First-principles data

MnCs2P2O7 (Pnma) by r2SCAN+U -> specific isochoric heat capacity cv at T = 298 K 0.429 J g⁻¹ K⁻¹
zinc oxalate (P2_1/c) by r²SCAN -> specific isochoric heat capacity cv at T = 298 K 0.679 J g⁻¹ K⁻¹
Mg2VO3 (Immm) by r2SCAN+U -> specific isochoric heat capacity cv at T = 298 K 0.762 J g⁻¹ K⁻¹
beta-magnesium chloride (P-3m1) by r2SCAN+rVV10 -> specific isochoric heat capacity cv at T = 298 K 0.718 J g⁻¹ K⁻¹
Bi2Pt4Ti3Sb2 (I-42m) by r²SCAN -> specific isochoric heat capacity cv at T = 298 K 0.164 J g⁻¹ K⁻¹
TiCu2Ag2S4 (I-42m) by r²SCAN -> specific isochoric heat capacity cv at T = 298 K 0.394 J g⁻¹ K⁻¹
Dy2OS2 (Pnma) by r²SCAN -> specific isochoric heat capacity cv at T = 298 K 0.272 J g⁻¹ K⁻¹
ordered Sc0.25Ga0.75N (Cm) by r²SCAN -> specific isochoric heat capacity cv at T = 298 K 0.462 J g⁻¹ K⁻¹
ThAgTlSe3 (Cmcm) by r2SCAN+rVV10 -> specific isochoric heat capacity cv at T = 298 K 0.187 J g⁻¹ K⁻¹
magnesium tetraboride (Pnma) by r²SCAN -> specific isochoric heat capacity cv at T = 298 K 1.01 J g⁻¹ K⁻¹
ordered Cs1.5Na0.5CrO4 (P-3m1) by r²SCAN -> specific isochoric heat capacity cv at T = 298 K 0.420 J g⁻¹ K⁻¹
NiSO4 (Pmn21) by r2SCAN+U -> specific isochoric heat capacity cv at T = 298 K 0.625 J g⁻¹ K⁻¹
palladium dioxide (R-3m) by r2SCAN+rVV10 -> specific isochoric heat capacity cv at T = 298 K 0.377 J g⁻¹ K⁻¹
ThNBr (P4/nmm) by r2SCAN+rVV10 -> specific isochoric heat capacity cv at T = 298 K 0.198 J g⁻¹ K⁻¹
VK2Br2F4 (Fmmm) by r2SCAN+U -> specific isochoric heat capacity cv at T = 298 K 0.551 J g⁻¹ K⁻¹
LiSrCoF6 (P21/c) by r2SCAN+U -> specific isochoric heat capacity cv at T = 298 K 0.714 J g⁻¹ K⁻¹
KSr4(BO3)3 (Ama2) by r²SCAN -> specific isochoric heat capacity cv at T = 298 K 0.530 J g⁻¹ K⁻¹
ScAgTe2 (P-42_1m) by r2SCAN+rVV10 -> specific isochoric heat capacity cv at T = 298 K 0.237 J g⁻¹ K⁻¹
Bi2Ni2TiMg (I-42d) by r²SCAN -> specific isochoric heat capacity cv at T = 298 K 0.232 J g⁻¹ K⁻¹
KSbS2 (C2/c) by r2SCAN+rVV10 -> specific isochoric heat capacity cv at T = 298 K 0.416 J g⁻¹ K⁻¹
anti-PbCl2-type cesium sulfide by r2SCAN+rVV10 -> specific isochoric heat capacity cv at T = 298 K 0.247 J g⁻¹ K⁻¹
NiRb2Cl6 (Fm-3m) by r2SCAN+U+rVV10 -> specific isochoric heat capacity cv at T = 298 K 0.475 J g⁻¹ K⁻¹
calcium phosphide (C2/m) by r2SCAN+rVV10 -> specific isochoric heat capacity cv at T = 298 K 0.632 J g⁻¹ K⁻¹
NiLaF5 (C2/c) by r2SCAN+U -> specific isochoric heat capacity cv at T = 298 K 0.523 J g⁻¹ K⁻¹